Relaxed structures from a DFT study of La on Al's site next to Si on Al's site in Al2O3 (R-3c)

They can include metastable forms, forms that only their symmetry keeps from distorting, and reference structures, such as a clean host or a free molecule. Many lattices were held, and may come from another functional. Learned potentials proposed many of the starting structures, and made any amorphous part.

A supercell with the defect (30 Al, 1 La, 48 O and 1 Si atoms, charge -1), relaxed in r2SCAN:
80
Lattice="4.7596 8.2438 0 9.5191 0 0 4.7596 -2.7479 -8.6642" pbc="T T T"
Al 16.57 4.003 -8.576
Al 9.495 -0.032 -8.411
Al 14.23 0.055 -8.425
Al 11.959 4.14 -8.42
O 5.629 -1.42 -7.684
O 10.223 4.003 -7.697
O 17.43 5.594 -7.674
O 10.464 -1.35 -7.566
O 10.233 1.448 -7.557
O 14.937 1.486 -7.55
O 12.793 2.762 -7.567
O 14.986 4.004 -7.57
O 7.848 -0.136 -7.55
O 12.612 -0.081 -7.517
O 8.033 2.69 -7.498
O 12.654 5.615 -7.504
Al 7.086 1.359 -6.757
Al 9.499 5.454 -6.785
Al 14.328 5.498 -6.752
Al 11.885 1.39 -6.705
Al 11.917 -1.363 -6.256
Al 14.275 2.77 -6.262
Al 9.454 2.716 -6.247
Al 7.172 -1.428 -6.128
O 10.865 5.261 -5.562
O 9.043 -1.461 -5.484
O 6.259 0.258 -5.516
O 11.138 2.622 -5.456
O 15.812 5.45 -5.467
O 4.047 -1.499 -5.437
O 11.221 0.129 -5.4
O 8.57 1.345 -5.402
O 13.326 1.44 -5.396
O 6.379 2.676 -5.404
O 8.738 4.199 -5.439
O 13.56 4.248 -5.405
Al 4.696 0.051 -4.61
Al 7.137 4.112 -4.58
Al 11.889 4.056 -4.612
Al 9.599 0.033 -4.544
Al 7.095 1.446 -4.151
Al 9.476 5.431 -4.167
Al 11.897 1.388 -4.067
Al 14.381 5.495 -4.146
Si 11.887 6.841 -3.824
O 7.953 -0.01 -3.376
O 3.356 0.004 -3.283
O 10.238 1.354 -3.327
O 7.851 2.888 -3.28
O 12.618 2.882 -3.254
O 10.449 4.145 -3.278
O 7.878 5.383 -3.282
O 12.648 5.397 -3.286
O 10.269 6.947 -3.29
O 15.122 6.948 -3.338
O 5.495 1.264 -3.239
O 5.672 4.124 -3.242
Al 4.736 2.737 -2.382
Al 9.51 2.807 -2.425
Al 7.229 6.879 -2.427
Al 4.892 -0.032 -1.884
Al 7.123 4.137 -1.927
Al 11.869 4.215 -1.875
La 9.39 -0.112 -1.421
O 2.03 -0.104 -1.059
O 4.083 1.461 -1.057
O 8.563 1.849 -1.066
O 10.948 2.726 -1.094
O 6.171 2.808 -1.065
O 3.995 3.908 -1.058
O 8.752 4.108 -1.11
O 6.406 5.63 -1.096
O 8.689 6.833 -1.116
O 6.447 -0.055 -1.004
O 11.033 5.465 -0.973
O 13.181 6.364 -1.011
Al 2.436 1.414 -0.193
Al 7.047 1.437 -0.2
Al 4.773 5.341 -0.181
Al 9.475 5.482 -0.225

A supercell with the defect (30 Al, 1 La, 48 O and 1 Si atoms, charge -1), relaxed in HSE06:
80
Lattice="4.7596 8.2438 0 9.5191 0 0 4.7596 -2.7479 -8.6642" pbc="T T T"
Al 16.572 4.002 -8.576
Al 9.496 -0.033 -8.41
Al 14.231 0.053 -8.421
Al 11.956 4.141 -8.418
O 5.635 -1.419 -7.676
O 10.223 4.004 -7.695
O 17.434 5.593 -7.676
O 10.466 -1.351 -7.565
O 10.233 1.447 -7.557
O 12.792 2.764 -7.568
O 14.987 4.004 -7.569
O 7.848 -0.137 -7.549
O 12.612 -0.081 -7.514
O 14.936 1.486 -7.549
O 8.033 2.688 -7.495
O 12.656 5.615 -7.504
Al 7.085 1.36 -6.756
Al 9.499 5.452 -6.785
Al 14.331 5.497 -6.752
Al 11.885 1.391 -6.705
Al 11.917 -1.363 -6.253
Al 14.276 2.771 -6.26
Al 9.452 2.716 -6.243
Al 7.171 -1.429 -6.146
O 10.86 5.256 -5.556
O 9.05 -1.464 -5.481
O 6.256 0.269 -5.51
O 11.136 2.621 -5.454
O 15.815 5.449 -5.466
O 4.047 -1.5 -5.437
O 11.222 0.13 -5.399
O 8.57 1.345 -5.401
O 13.324 1.442 -5.395
O 6.379 2.679 -5.401
O 8.736 4.198 -5.437
O 13.56 4.247 -5.405
Al 4.693 0.052 -4.612
Al 7.136 4.112 -4.578
Al 11.89 4.055 -4.612
Al 9.6 0.033 -4.548
Al 7.091 1.446 -4.152
Al 9.476 5.428 -4.168
Al 11.896 1.389 -4.065
Al 14.382 5.498 -4.147
Si 11.885 6.843 -3.848
O 7.95 -0.017 -3.382
O 3.356 0.005 -3.283
O 10.236 1.352 -3.325
O 7.85 2.886 -3.276
O 12.616 2.884 -3.253
O 10.448 4.144 -3.274
O 7.879 5.382 -3.281
O 12.64 5.407 -3.297
O 10.276 6.948 -3.302
O 15.123 6.949 -3.336
O 5.494 1.266 -3.235
O 5.671 4.126 -3.241
Al 4.735 2.739 -2.382
Al 9.51 2.808 -2.423
Al 7.231 6.879 -2.427
Al 4.896 -0.03 -1.882
Al 7.123 4.136 -1.924
Al 11.868 4.219 -1.873
La 9.386 -0.116 -1.434
O 2.022 -0.105 -1.056
O 4.084 1.461 -1.056
O 8.57 1.843 -1.06
O 10.948 2.727 -1.091
O 6.171 2.808 -1.064
O 3.994 3.908 -1.059
O 8.752 4.105 -1.108
O 6.408 5.63 -1.095
O 8.69 6.836 -1.119
O 6.45 -0.054 -1.002
O 11.033 5.465 -0.97
O 13.182 6.362 -1.007
Al 2.436 1.415 -0.198
Al 7.049 1.436 -0.199
Al 4.774 5.341 -0.179
Al 9.473 5.482 -0.226

A supercell with the defect (30 Al, 1 La, 48 O and 1 Si atoms, charge -1), relaxed in PBEsol:
80
Lattice="4.7596 8.2438 0 9.5191 0 0 4.7596 -2.7479 -8.6642" pbc="T T T"
Al 16.576 4.007 -8.582
Al 9.496 -0.032 -8.407
Al 14.231 0.055 -8.427
Al 11.959 4.141 -8.423
O 5.631 -1.42 -7.687
O 10.222 4.006 -7.704
O 17.429 5.589 -7.684
O 10.464 -1.351 -7.562
O 10.234 1.45 -7.554
O 12.793 2.761 -7.565
O 14.988 4.002 -7.572
O 7.848 -0.134 -7.549
O 12.612 -0.086 -7.518
O 14.938 1.486 -7.549
O 8.038 2.699 -7.508
O 12.652 5.619 -7.511
Al 7.091 1.365 -6.761
Al 9.496 5.455 -6.789
Al 14.325 5.495 -6.755
Al 11.887 1.388 -6.705
Al 11.913 -1.362 -6.252
Al 14.275 2.769 -6.26
Al 9.459 2.719 -6.247
Al 7.166 -1.422 -6.137
O 10.872 5.267 -5.568
O 9.032 -1.458 -5.484
O 6.265 0.247 -5.519
O 11.139 2.622 -5.452
O 15.808 5.451 -5.468
O 4.049 -1.501 -5.439
O 11.219 0.129 -5.396
O 8.569 1.346 -5.403
O 13.326 1.439 -5.394
O 6.383 2.671 -5.408
O 8.74 4.205 -5.444
O 13.562 4.249 -5.407
Al 4.698 0.048 -4.609
Al 7.136 4.112 -4.581
Al 11.893 4.059 -4.61
Al 9.594 0.034 -4.535
Al 9.478 5.435 -4.163
Al 7.098 1.443 -4.146
Al 11.895 1.387 -4.06
Al 14.376 5.496 -4.14
Si 11.887 6.841 -3.819
O 7.961 -0.002 -3.354
O 3.356 0.004 -3.281
O 10.234 1.348 -3.317
O 7.852 2.891 -3.281
O 10.452 4.146 -3.28
O 7.874 5.382 -3.283
O 12.653 5.383 -3.278
O 10.256 6.947 -3.276
O 15.113 6.953 -3.331
O 5.495 1.261 -3.242
O 12.616 2.881 -3.249
O 5.672 4.12 -3.242
Al 4.736 2.734 -2.383
Al 9.512 2.807 -2.428
Al 7.222 6.879 -2.43
Al 4.888 -0.036 -1.881
Al 7.125 4.135 -1.925
Al 11.874 4.217 -1.873
La 9.392 -0.11 -1.411
O 2.027 -0.099 -1.07
O 4.086 1.458 -1.057
O 8.562 1.848 -1.075
O 10.948 2.729 -1.093
O 6.171 2.808 -1.064
O 3.995 3.903 -1.054
O 8.756 4.106 -1.111
O 6.407 5.632 -1.098
O 8.681 6.832 -1.112
O 6.452 -0.059 -1.011
O 11.032 5.471 -0.98
O 13.179 6.359 -1.042
Al 2.435 1.417 -0.2
Al 7.047 1.433 -0.204
Al 4.774 5.344 -0.189
Al 9.474 5.483 -0.222

A supercell with the defect (30 Al, 1 La, 48 O and 1 Si atoms, charge -1), relaxed in RPBE:
80
Lattice="4.7596 8.2438 0 9.5191 0 0 4.7596 -2.7479 -8.6642" pbc="T T T"
Al 16.576 4.006 -8.584
Al 9.496 -0.032 -8.407
Al 14.231 0.054 -8.427
Al 11.96 4.143 -8.422
O 5.626 -1.418 -7.686
O 10.224 4.008 -7.703
O 17.428 5.584 -7.68
O 10.461 -1.351 -7.564
O 10.235 1.447 -7.555
O 14.941 1.484 -7.552
O 12.789 2.762 -7.566
O 14.991 4.007 -7.572
O 7.851 -0.131 -7.548
O 12.615 -0.082 -7.517
O 8.033 2.701 -7.508
O 12.653 5.616 -7.509
Al 7.09 1.365 -6.763
Al 9.497 5.456 -6.788
Al 14.325 5.495 -6.755
Al 11.886 1.389 -6.705
Al 11.915 -1.363 -6.252
Al 14.275 2.77 -6.261
Al 9.458 2.718 -6.247
Al 7.167 -1.422 -6.126
O 10.877 5.267 -5.569
O 9.031 -1.454 -5.485
O 6.261 0.242 -5.523
O 11.136 2.625 -5.452
O 15.812 5.451 -5.468
O 4.049 -1.497 -5.438
O 11.218 0.126 -5.396
O 8.572 1.344 -5.402
O 13.33 1.44 -5.394
O 6.38 2.673 -5.407
O 8.739 4.201 -5.444
O 13.559 4.247 -5.406
Al 4.698 0.048 -4.608
Al 7.136 4.112 -4.581
Al 11.893 4.059 -4.609
Al 9.594 0.034 -4.533
Al 9.48 5.435 -4.163
Al 7.098 1.442 -4.147
Al 11.895 1.386 -4.06
Al 14.375 5.497 -4.14
Si 11.887 6.841 -3.816
O 3.353 0.004 -3.281
O 7.955 -0.003 -3.348
O 10.237 1.35 -3.315
O 7.854 2.887 -3.283
O 10.449 4.146 -3.28
O 7.877 5.386 -3.284
O 12.656 5.387 -3.275
O 10.26 6.94 -3.269
O 15.115 6.95 -3.331
O 5.497 1.264 -3.241
O 12.618 2.877 -3.249
O 5.667 4.121 -3.242
Al 4.736 2.734 -2.383
Al 9.512 2.807 -2.429
Al 7.222 6.879 -2.43
Al 4.888 -0.035 -1.88
Al 7.125 4.135 -1.926
Al 11.872 4.216 -1.872
La 9.394 -0.11 -1.405
O 2.029 -0.094 -1.072
O 4.085 1.455 -1.057
O 8.558 1.847 -1.078
O 10.952 2.729 -1.094
O 6.174 2.809 -1.064
O 3.992 3.905 -1.054
O 8.754 4.109 -1.112
O 6.405 5.629 -1.098
O 8.685 6.834 -1.112
O 6.453 -0.059 -1.015
O 11.03 5.473 -0.986
O 13.181 6.357 -1.046
Al 2.436 1.419 -0.195
Al 7.045 1.432 -0.204
Al 4.775 5.343 -0.19
Al 9.475 5.484 -0.223
